Calculated properties

CdMoF$_6$ (R-3, rhombohedral), in the MgMoF$_6$ lattice / GGA-PBEsol / calculated band gap 0.00 eV
Cu$_2$CoSnS$_4$ (Fmm2, orthorhombic), [010] axis strained uniaxially by -3% / HSE / calculated band gap 1.13 eV
Sn$_2$Pb$_2$HgSe$_5$ (Cm, monoclinic) / GGA-PBEsol / volume 26.6 Å³ per atom
Ni$_3$Co$_4$Al (P4/mmm, tetragonal) / SCAN / density of states within about 0.2 eV of the Fermi level 0.714 states/eV per atom / spin polarisation near the Fermi level -64.48 % / largest spin moment on one atom 1.850 μB
HfV$_3$C$_3$Si (R3m, rhombohedral) / GGA-PBEsol / energy of formation -0.58 eV per atom
Ba3ZrTi2O9 (Amm2), at 3 GPa / evGW0@r2SCAN / calculated band gap 3.99 eV
IrPtNi$_2$Al$_4$ (R-3m, rhombohedral) / rSCAN (remark: doubtful: it includes the strain energy of another functional's geometry) / energy of formation -0.86 eV per atom
BaHgAsF (P4/nmm, tetragonal), in the BaCdAsF lattice / r²SCAN / mean distance to the nearest neighbour 2.740 Å / mean distance from the Hg site to its 8 nearest neighbours 2.972 Å
SnHg$_2$STe$_2$ (P3m1, trigonal) / r²SCAN / calculated band gap 0.00 eV
Zr3NbAl2C2 (P3m1), +2% biaxial strain in the (0001) plane, other dimensions held / PET-OMat-S (machine-learned potential) / energy relative to the unstrained cell 13.02 meV/atom / mean in-plane stress, positive in tension 5.993 GPa
YZrSbO$_6$ (P-31m, trigonal) / r²SCAN (remark: doubtful) / hole mass (harmonic mean over directions) 2.489 m_e
La2Cu2AlInGa4 (Pmm2), +0.75% biaxial strain in the (100) plane / r2SCAN+D4 / density of states within about 0.2 eV of the Fermi level 0.268 states/eV per atom
Ti4C3Bi (R-3m) / PET-OMAD-S (machine-learned potential) / elastic constant C44 57.05 GPa / Poisson's ratio (Hill average) 0.286 / longitudinal speed of sound in a polycrystal 6.187 km/s / transverse speed of sound in a polycrystal 3.385 km/s / elastic Debye temperature 482.1 K
ScNbRuIn (P4mm, tetragonal) / PET-MAD-S 1.6 (machine-learned potential) (remark: without LO-TO splitting) / top optical phonon 250 cm⁻¹
SiF$_4$ (C2/c, monoclinic) / M11 / calculated smallest direct gap 16.33 eV
VRhTe (F-43m, cubic) / GGA-PBEsol / density 8.376 g/cm³ / mean distance to the nearest neighbour 2.627 Å / lattice constant a 6.066 Å / mean distance from the V site to its 4 nearest neighbours 2.627 Å
Fe$_3$CoSi$_4$ (R3, rhombohedral) / GGA-PBEsol / bulk modulus 227 GPa
BaZnSn$_3$ (I4mm, tetragonal) / HSE / density of states within about 0.2 eV of the Fermi level 0.300 states/eV per atom
Ti$_3$Mo$_4$ (I4/mmm, tetragonal), ε$_{biax}$ = -0.8% in the (001) plane / PET-MAD-S 1.6 (machine-learned potential) / energy relative to the unstrained cell 1.637 meV/atom / mean in-plane stress, positive in tension -2.062 GPa
MnGe$_3$Te$_4$ (R-3m, rhombohedral) / r²SCAN / largest spin moment on one atom 4.364 μB
TlMnF3 (Pm-3m) / GGA-PBEsol / calculated band gap 1.74 eV
ordered Sn$_3$CdTe$_{0.5}$Se$_{3.5}$ (I4/mmm, tetragonal), in the Sn$_6$Ge$_2$TeSe$_7$ lattice / HSE / calculated band gap 0.00 eV
BaScB2O6 (R-3) / SCAN (remark: doubtful: it includes the strain energy of another functional's geometry) / energy of formation -3.00 eV per atom
C$_8$H$_8$Br$_4$ (P2$_1$/c, monoclinic), P = 1 GPa / HSE06+D3(BJ) (remark: doubtful) / mean electron mass 1.97 electron masses
Hf$_4$Mn (Ibam, orthorhombic) / AM05 (remark: doubtful: the smearing may have much effect on the result) / density of states within about 0.2 eV of the Fermi level 1.239 states/eV per atom / spin polarisation near the Fermi level -2.58 % / largest spin moment on one atom 0.268 μB
Pb$_3$Au$_2$Zn$_2$P$_4$ (P-3m1, trigonal) / WC / calculated band gap 0.00 eV
CsNa$_2$PO$_4$ (I-42m, tetragonal) / GGA-PBEsol (remark: doubtful) / hole mass (harmonic mean over directions) 1.929 m_e
YZn4Ga (Cmmm) / GGA-PBEsol / density 7.015 g/cm³ / mean distance to the nearest neighbour 2.629 Å / lattice constant a 5.175 Å / lattice constant b 9.308 Å / lattice constant c 4.129 Å / mean distance from the Zn site to its first shell of neighbours 2.573 Å
C16H2Br2F10N4 (P-1), at 4 GPa / r2SCAN+D3(BJ) (remark: doubtful) / mean electron mass 3.69 electron masses
Tl$_2$PdF$_3$Br (Amm2, orthorhombic), shear strain of +6.75% between the [001] and [100] directions / r²SCAN / energy relative to the unstrained cell 2.371 meV/atom / shear stress 0.508 GPa
BiPO4 (I41/amd) / GGA-PBEsol / energy of formation -2.02 eV per atom [expt.: BiPO4 (monoclinic, P21/c): formation enthalpy -1173 kJ/mol]
Rb$_2$CoF$_6$ (Fm-3m, cubic) / DFT-LDA / net moment 0.11 μB per atom